Simulation summary

According to r2SCAN+rVV10//rev-vdW-DF2, the reaction 3 MoO2Cl2(g) + (CH3)3CNH2(g) → MoN(s) + 2 MoOCl3(g) + 4 CO(g) + 11/2 H2(g) (remark: this method missed its lab check, putting depositions too far uphill) has an E_elec(products) − E_elec(reactants) of 9.19 eV, a reaction free energy at 200 °C with each gas at 1 bar of 2.84 eV, a reaction free energy at 300 °C with each gas at 1 bar of 1.79 eV and a reaction free energy at 400 °C with each gas at 1 bar of 0.74 eV. At the r2SCAN+rVV10//rev-vdW-DF2 level, the overall reaction MoI4(g) + (4/3) Si3H8(g) = MoSi2(s) + 2 SiI2(g) + (16/3) H2(g) (remark: this method missed its lab check, putting depositions too far uphill) shows an E_elec(products) − E_elec(reactants) of -0.37 eV, a reaction free energy at 200 °C with each gas at 1 bar of -3.20 eV, a reaction free energy at 300 °C with each gas at 1 bar of -3.72 eV and a reaction free energy at 400 °C with each gas at 1 bar of -4.25 eV. At the optB88-vdW//rev-vdW-DF2 level, the reaction MoH2Cp2(g) + 26/3 O3(g) → Mo(s) + 10 CO2(g) + 6 H2O(g) (remark: this method missed its lab check, putting depositions too far uphill) shows an E_elec(products) − E_elec(reactants) of -66.89 eV, a reaction free energy at 200 °C with each gas at 1 bar of -70.57 eV, a reaction free energy at 300 °C with each gas at 1 bar of -71.46 eV and a reaction free energy at 400 °C with each gas at 1 bar of -72.33 eV. According to optB88-vdW//rev-vdW-DF2, the reaction Cu(hfac)2(g) + SiH(CH3)3(g) → Cu(s) + Si(CH3)3(OC(CF3)(CHC(CF3)(O)))(g) + Hhfac(g) (Hhfac: hexafluoroacetylacetone (enol), hfac: hexafluoroacetylacetonate) (remark: this method missed its lab check, putting depositions too far uphill) has an E_elec(products) − E_elec(reactants) of -1.50 eV, a reaction free energy at 200 °C with each gas at 1 bar of -1.60 eV, a reaction free energy at 300 °C with each gas at 1 bar of -1.63 eV and a reaction free energy at 400 °C with each gas at 1 bar of -1.67 eV. At the r2SCAN+rVV10//rev-vdW-DF2 level, the reaction Co(iPr-amd)2(g) + 24 H2O(g) → Co(s) + 12 CO2(g) + 4 HCN(g) + 39 H2(g) (iPr-amd: N,N'-diisopropylacetamidinate) (remark: this method missed its lab check, putting depositions too far uphill) shows an E_elec(products) − E_elec(reactants) of 25.66 eV, a reaction free energy at 200 °C with each gas at 1 bar of 1.15 eV, a reaction free energy at 300 °C with each gas at 1 bar of -2.39 eV and a reaction free energy at 400 °C with each gas at 1 bar of -6.03 eV. At the r2SCAN+rVV10//rev-vdW-DF2 level, the formation of TiSi2(s) + 3 TiCl4(g) + 4 TiCl3(g) + 8 CH4(g) from 8 Ti(CH3)Cl3(g) + 2 SiH4(g) (remark: this method missed its lab check, putting depositions too far uphill) shows an E_elec(products) − E_elec(reactants) of -4.08 eV, a reaction free energy at 200 °C with each gas at 1 bar of -5.92 eV, a reaction free energy at 300 °C with each gas at 1 bar of -6.43 eV and a reaction free energy at 400 °C with each gas at 1 bar of -6.90 eV. According to r2SCAN+rVV10//rev-vdW-DF2, the reaction 9 Cu(P(CH3)3)(acac)(g) + 13 Al(CH3)3(g) → Cu9Al4(s) + 9 Al(acac)(CH3)2(g) + 9 P(CH3)3(g) + 21 CH3(g) (acac: acetylacetonate) (remark: this method missed its lab check, putting depositions too far uphill) has an E_elec(products) − E_elec(reactants) of 8.67 eV, a reaction free energy at 200 °C with each gas at 1 bar of -2.69 eV, a reaction free energy at 300 °C with each gas at 1 bar of -4.65 eV and a reaction free energy at 400 °C with each gas at 1 bar of -6.59 eV. At the rev-vdW-DF2 level, the reaction 5 Ti(CH3CH(CH3)O)4(g) + 6 SiH3Cl(g) → Ti5Si3(s) + 20 CH3C(CH3)O(g) + 3 SiH2Cl2(g) + 16 H2(g) (remark: this method missed its lab check, putting depositions too far uphill) shows an E_elec(products) − E_elec(reactants) of 29.09 eV, a reaction free energy at 200 °C with each gas at 1 bar of 5.37 eV, a reaction free energy at 300 °C with each gas at 1 bar of 1.19 eV and a reaction free energy at 400 °C with each gas at 1 bar of -2.99 eV.